First-principles data

Task: estimate the r2SCAN result for a Si2BAs(2 1 3) slab (space group I-42d) (remark: may be polar).
Answer: specific surface energy 1.60 J/m2

Task: estimate the r2SCAN result for a MgCu2Ga3(1 0 3) slab (space group Immm).
Answer: specific surface energy 1.02 J/m2

Q: What does r2SCAN give for a ScSnO(0 0 1) slab (space group P4/nmm)?
A: The specific surface energy is 1.00 J/m2.

Q: What does r²SCAN+rVV10 give for a Mg2SnGeN4(1 0 0) slab (space group Pc)?
A: The specific surface energy is 1.98 J/m2.